cubic InSnBi (#216) by r²SCAN -> density of states within about 0.2 eV of the Fermi level 0.375 states/eV per atom, mean Fermi velocity 7.008 10⁵ m/s
rhombohedral ordered Cd₀.₅Zn₀.₅Al₂O₄ (#160) by r²SCAN -> volume 10 Å³/atom
tetragonal ordered Co₂NiAl₁.₅In₁.₅ (#139) by GGA-PBEsol -> energy of formation -0.2 eV/atom
cubic Sc₆Ga₂N (#225), (001) biaxial strain, ε = +0.5% by GGA-PBEsol -> volume 18 Å³/atom
LiSr2NS (P4/mmm) by GGA-PBEsol -> calculated band gap 0.2 eV
tetragonal Ba₂HgP₂ (#139) by BLYP -> hole mass (harmonic mean over directions) 0.452 m_e, elastic constant C11 54.21 GPa, elastic constant C12 19.10 GPa, elastic constant C13 7.63 GPa, elastic constant C33 66.91 GPa
RhAuSn2 (P-3m1) by HSE (remark: doubtful) -> mean Fermi velocity 10.63 10⁵ m/s
LuZrGe (P4/nmm) by GGA-PBEsol -> density of states within about 0.2 eV of the Fermi level 0.706 states/eV per atom, shear modulus (Hill average) 47.35 GPa, Young's modulus (Hill average) 121.4 GPa, elastic constant C11 130.1 GPa, elastic constant C12 82.33 GPa, elastic constant C13 52.15 GPa
orthorhombic KTlInNbTe₄ (#23) by GGA-PBEsol -> hole mass (harmonic mean over directions) 0.408 m_e, shear modulus (Hill average) 5.22 GPa, Young's modulus (Hill average) 14.30 GPa, Poisson's ratio (Hill average) 0.369, longitudinal speed of sound in a polycrystal 2.085 km/s
orthorhombic CdB₂O₄ (#66), under uniaxial strain of -1.6% in the [100] direction by r²SCAN (remark: without LO-TO splitting) -> top optical phonon 1271 cm-1
cubic ScZrRuPt (#216), (001) biaxial strain, ε = -1% by SOGGA -> volume 17 Å³/atom
monoclinic YP₅ (#11), under uniaxial strain of +1.6% in the [010] direction by r2SCAN+D3(BJ)-ATM -> energy relative to the unstrained cell 2.567 meV/atom, uniaxial stress, positive in tension 2.556 GPa